Computed values

crystal & space group & theory & remark & maximum zone-center phonon frequency (no LO-TO splitting) [cm-1] \\
\hline
HfFeLaBaO6 & I-4, no. 82 & MACE-MPA-0 (machine-learned potential) & not the ground state; without LO-TO splitting & 691 \\
AgAuSc & P4/mmm, no. 123 & PET-OMAD-S (machine-learned potential) & without LO-TO splitting & 232 \\
PdFe & Pmma, no. 51 & GGA-PBEsol & without LO-TO splitting & 243 \\
CuPd3Fe & Cmcm, no. 63 & MACE-MPA-0 (machine-learned potential) & without LO-TO splitting & 219 \\